DFT results

With DFT (r2SCAN), we obtain for FeNi2Ir [P4/mmm] (remark: metallic, and in good metals electrons carry most of the heat) a bulk over shear modulus of 2.19, a longitudinal sound speed of 5.46 km/s, a transverse sound speed of 2.91 km/s, a mean sound speed of 3.25 km/s, a Debye temperature of 423 K and a minimum lattice thermal conductivity of 1.2 W/(m K).

Calculations on rhombohedral Sc₂Se₃ [R-3c, #167] with DFT (r2SCAN) yield a bulk over shear modulus of 2.16, a longitudinal sound speed of 5.10 km/s, a transverse sound speed of 2.73 km/s, a mean sound speed of 3.05 km/s, a Debye temperature of 313 K and a minimum lattice thermal conductivity of 0.70 W/(m K).

With DFT (r2SCAN), we obtain for monoclinic Li₂SeO₄·H₂O [P2₁, #4] a bulk over shear modulus of 1.49, a longitudinal sound speed of 4.39 km/s, a transverse sound speed of 2.61 km/s, a mean sound speed of 2.89 km/s, a Debye temperature of 385 K and a minimum lattice thermal conductivity of 1.1 W/(m K).

Calculations on monoclinic C₇H₃AgN₂O₆ [P2₁/c, #14] with r2SCAN+rVV10 yield a bulk over shear modulus of 2.64, a longitudinal sound speed of 3.74 km/s, a transverse sound speed of 1.88 km/s, a mean sound speed of 2.10 km/s, a Debye temperature of 288 K and a minimum lattice thermal conductivity of 0.88 W/(m K).

Calculations on tetragonal W₃V₄Ti [P4/mmm, #123] with DFT (r2SCAN) (remark: metallic, and in good metals electrons carry most of the heat) yield a bulk over shear modulus of 3.81, a longitudinal sound speed of 5.03 km/s, a transverse sound speed of 2.22 km/s, a mean sound speed of 2.50 km/s, a Debye temperature of 305 K and a minimum lattice thermal conductivity of 0.88 W/(m K).

With DFT (r2SCAN), we obtain for rhombohedral Ga₄RuNi₂Sr [R-3m, #166] (remark: metallic, and in good metals electrons carry most of the heat) a bulk over shear modulus of 1.68, a longitudinal sound speed of 4.72 km/s, a transverse sound speed of 2.72 km/s, a mean sound speed of 3.02 km/s, a Debye temperature of 349 K and a minimum lattice thermal conductivity of 0.85 W/(m K).

With r2SCAN+rVV10, we obtain for monoclinic C₇H₄CdN₄O₃ [P2₁/c, #14] a bulk over shear modulus of 3.39, a longitudinal sound speed of 3.92 km/s, a transverse sound speed of 1.80 km/s, a mean sound speed of 2.03 km/s, a Debye temperature of 277 K and a minimum lattice thermal conductivity of 0.88 W/(m K).

With r2SCAN+rVV10, we obtain for Nb3TeI7 [P3m1] a bulk over shear modulus of 1.57, a longitudinal sound speed of 2.93 km/s, a transverse sound speed of 1.72 km/s, a mean sound speed of 1.91 km/s, a Debye temperature of 178 K and a minimum lattice thermal conductivity of 0.35 W/(m K).

With DFT (r2SCAN), we obtain for tetragonal Ti₃Te [I-4, #82] (remark: metallic, and in good metals electrons carry most of the heat) a bulk over shear modulus of 2.78, a longitudinal sound speed of 5.31 km/s, a transverse sound speed of 2.62 km/s, a mean sound speed of 2.94 km/s, a Debye temperature of 331 K and a minimum lattice thermal conductivity of 0.84 W/(m K).

With r2SCAN+rVV10, we obtain for monoclinic Te₃Se [C2/m, #12] (remark: metallic, and in good metals electrons carry most of the heat) a bulk over shear modulus of 5.92, a longitudinal sound speed of 3.11 km/s, a transverse sound speed of 1.15 km/s, a mean sound speed of 1.31 km/s, a Debye temperature of 126 K and a minimum lattice thermal conductivity of 0.32 W/(m K).

Calculations on tetragonal HfOS [P4/nmm, #129] with DFT (r2SCAN) yield a bulk over shear modulus of 1.90, a longitudinal sound speed of 5.85 km/s, a transverse sound speed of 3.25 km/s, a mean sound speed of 3.62 km/s, a Debye temperature of 453 K and a minimum lattice thermal conductivity of 1.2 W/(m K).

Calculations on orthorhombic Mo₁₃Ta₃ [Amm2, #38] with DFT (r2SCAN) (remark: metallic, and in good metals electrons carry most of the heat) yield a bulk over shear modulus of 2.22, a longitudinal sound speed of 6.00 km/s, a transverse sound speed of 3.18 km/s, a mean sound speed of 3.55 km/s, a Debye temperature of 420 K and a minimum lattice thermal conductivity of 1.1 W/(m K).

Calculations on tetragonal Zn₂Pd₄ZrHf [P4/mmm, #123] with DFT (r2SCAN) (remark: metallic, and in good metals electrons carry most of the heat) yield a bulk over shear modulus of 5.66, a longitudinal sound speed of 4.32 km/s, a transverse sound speed of 1.63 km/s, a mean sound speed of 1.85 km/s, a Debye temperature of 218 K and a minimum lattice thermal conductivity of 0.66 W/(m K).

Calculations on monoclinic Al₂Ag₄Sc₃ [C2/m, #12] with DFT (r2SCAN) (remark: metallic, and in good metals electrons carry most of the heat) yield a bulk over shear modulus of 2.18, a longitudinal sound speed of 4.80 km/s, a transverse sound speed of 2.56 km/s, a mean sound speed of 2.86 km/s, a Debye temperature of 320 K and a minimum lattice thermal conductivity of 0.78 W/(m K).

With DFT (r2SCAN), we obtain for hexagonal Rh₆CrV [P-6m2, #187] (remark: metallic, and in good metals electrons carry most of the heat) a bulk over shear modulus of 2.01, a longitudinal sound speed of 6.19 km/s, a transverse sound speed of 3.38 km/s, a mean sound speed of 3.77 km/s, a Debye temperature of 473 K and a minimum lattice thermal conductivity of 1.3 W/(m K).

Calculations on V12IrSi3 [Pmmm] with DFT (r2SCAN) (remark: metallic, and in good metals electrons carry most of the heat) yield a bulk over shear modulus of 2.09, a longitudinal sound speed of 7.09 km/s, a transverse sound speed of 3.83 km/s, a mean sound speed of 4.28 km/s, a Debye temperature of 543 K and a minimum lattice thermal conductivity of 1.5 W/(m K).